Computed values

- Pt3Fe in P4/mmm, +1.2% biaxial strain in the (001) plane: PBE magnetic moment per atom 0.00 μB per atom [lab value: unstrained Pt3Fe (disordered, Fm-3m): saturation moment per atom = 1 μB (disordered by plastic deformation, 24.9 at.% Fe)]
- V2S3Te in P3m1: PBE+D3(BJ) magnetic moment per atom 0.26 μB per atom
- CoMnSr2O6 in P4/mmm: PBEsol magnetic moment per atom 0.56 μB per atom
- Ti3NbO8 in C2/m, (001)-plane biaxial strain: +2.4%: r2SCAN magnetic moment per atom 0.08 μB per atom
- CoPdNi2 in C2/m, +2% uniaxial strain along [100]: PBE magnetic moment per atom 0.86 μB per atom
- Sr3Hf2RuO9 in P4/mmm, on the lattice of Sr3Ti2RuO9: PBEsol magnetic moment per atom 0.01 μB per atom
- WMn2Sr3O9 in P63mc: PBE+U magnetic moment per atom 0.53 μB per atom
- Cr2SeTe in P4mm, +0.8% uniaxial strain along [100]: LDA magnetic moment per atom 0.15 μB per atom